DFT results

Compound	Symmetry	Method	Result
Rb3Y2UTe6	C2/m	r2SCAN+rVV10	nearest neighbours (Y–Te) 3.11 Å; nearest neighbours (U–Te) 3.18 Å; nearest neighbours (Rb–Te) 3.58 Å
BaNi<sub>5</sub>Si<sub>3</sub>	#63	DFT-r2SCAN	nearest neighbours (Ni–Si) 2.24 Å; nearest neighbours (Ba–Si) 3.24 Å
Mn3Co4Al	I4/mmm	DFT-r2SCAN	nearest neighbours (Mn–Co) 2.43 Å; nearest neighbours (Co–Al) 2.47 Å
SrCu<sub>3</sub>S<sub>3</sub>	#148	DFT-r2SCAN	nearest neighbours (Cu–S) 2.31 Å; nearest neighbours (Sr–S) 2.96 Å